Calculated properties

Formula	Space group	Case	Method	Remark	Result	observed
ordered Ge0.3125Si0.6875	Pm	+1% biaxial strain in the (001) plane, other dimensions held	PBE	-	mh* (harmonic average over directions) 0.151 mₑ; strain energy 2.743 meV atom⁻¹; average in-plane stress (tensile positive) 1.990 GPa	-
antifluorite Mg2Ge	Fm-3m	-	PBE	-	mh* (harmonic average over directions) 0.098 mₑ	hole mass 0.31 m_e (CaF2 type, single value for the two degenerate upper valence bands)
Ge2STe	Cm	-	PBEsol	doubtful	mh* (harmonic average over directions) 0.083 mₑ	-
ZrTi2GeO8	P2	-1.5% uniaxial strain along [010]	GLLB-SC	doubtful	mh* (harmonic average over directions) 4.318 mₑ	-
PbHfSi2O8	Imm2	-	r²SCAN	-	mh* (harmonic average over directions) 1.749 mₑ	-
CdTeMoO6	P-42_1m	-2.4% biaxial strain in the (001) plane	rev-vdW-DF2	-	mh* (harmonic average over directions) 1.820 mₑ; strain energy 9.797 meV atom⁻¹; average in-plane stress (tensile positive) -4.549 GPa	-
CuNbO3	R-3c	-	r²SCAN	doubtful	mh* (harmonic average over directions) 2.148 mₑ	-
LaScO3	P3m1	-	LDA	-	mh* (harmonic average over directions) 1.965 mₑ	-